With r²SCAN on r²SCAN+rVV10 geometries, we obtain for a free-standing (110) film of 6 cation layers cut from tetragonal (P42/nmc) HfO2 (indexed on a 3.6 × 3.6 × 5.2 Å cell, with 1 NH3 taken up on each face per 26 Å² cell) (remark: not checked against measurements; it may have no barrier to the lower form; only metastable) a surface formation energy (mean of both faces, relative to the crystal and free NH3 at 0 K) of 1.26 J/m² and a relative energy (references: bulk monoclinic P21/c and free NH3, 0 K) of 489.5 meV per cation. With one-shot HSE06 on r²SCAN+rVV10 orbitals and geometries, we obtain for a free-standing (100) film of 6 cation layers cut from antipolar orthorhombic (Pbca) ZrO2 (indexed on a 10.1 × 5.3 × 5.1 Å cell, at +1.5% biaxial strain, bare) (remark: not checked against measurements; it may have no barrier to the lower form; only metastable) a surface formation energy (mean of both faces, relative to the equally strained crystal) of 1.66 J/m² and an energy relative to the unstrained bulk monoclinic (P21/c) phase of 554.7 meV per cation. With one-shot HSE06 on r²SCAN+rVV10 orbitals and geometries, we obtain for a freestanding (101)-oriented rutile GeO2 (P42/mnm) film 6 cation layers thick (2×1 cell, with 2 × (O added as a peroxide) on each face per 46 Å² cell) (remark: not checked against measurements) a surface formation energy (mean of both faces, relative to the crystal and free O2 at 0 K) of 2.10 J/m², an E_rel (refs. bulk P42/mnm rutile and free O2, 0 K) of 506.8 meV per cation, a reaction energy per O added to the bare film as a peroxide from O2 (negative if favourable) of 0.725 eV and an ionization energy shift with respect to the bare film (referenced to the bulk band edge, average of both faces) of 1.33 eV. Calculations on a freestanding anatase-phase (I41/amd) TiO2 nanosheet with (100) faces and 8 cation layers (2×1 cell, with 2 × (O replaced by 2 Cl) on each face per 72 Å² cell) with r²SCAN on r²SCAN+rVV10 geometries (remark: not checked against measurements) yield a surface formation energy (mean of both faces, relative to the crystal and free HCl and H2O at 0 K) of 0.29 J/m², a total-energy change per oxygen atom of the bare film replaced by 2 Cl, with uptake of HCl and release of H2O (exothermic if negative) of -1.116 eV and a vacuum-level difference ΔE_vac between the two sides (absolute value) of 0.00 eV.